Compound & System & Theory & Remark & log10 of the site-normalized backward rate constant in s⁻¹ at unit coverages, 300 °C \\
\hline
CH2CH(CH2)NC(CH2)NC(CH2)CH2* → CH2C(CH2)NC(CH2)N* + CH2CHCH2* step on the Ni/Si-terminated NiSi(010) slab (bulk axes ordered b < a < c) & - & harmonic transition-state theory on optB88-vdW//rev-vdW-DF2 & the same calculation in rev-vdW-DF2 missed its lab check on barriers; the surface itself rearranges & 6.1 \\
NiCl2* → NiCl* + Cl* on Al/Ni-terminated NiAl(110) with 3.2 preadsorbed CH3CH(CH2)CH3 per nm² & 0.94 nm² cell & harmonic transition-state theory on rev-vdW-DF2 & this method missed its lab check on clean surfaces' barriers & 6.2 \\
splitting of surface-bound Mo(NH3)I2 into surface-bound Mo(NH2)I2 and one hydrogen adatom on the (001) face of beta-Mo2N terminated by molybdenum and nitrogen & - & harmonic transition-state theory on r²SCAN+rVV10//rev-vdW-DF2 & the same calculation in rev-vdW-DF2 missed its lab check on barriers; the program warned about an electronic state; the barrier may be too low, as DFT didn't follow the whole path & -2.8 \\
the reaction SiH2I2* → SiHI2* + H* on Si-terminated IrSi(011) (axes b < a < c) precovered with 4.4 PF3 per nm² & 1.57 nm² cell & harmonic transition-state theory on r²SCAN+rVV10//rev-vdW-DF2 & the same calculation in rev-vdW-DF2 missed its lab check on clean surfaces' barriers; an adsorbed state may be short-lived; the barrier may be too low, as DFT didn't follow the whole path & -0.5 \\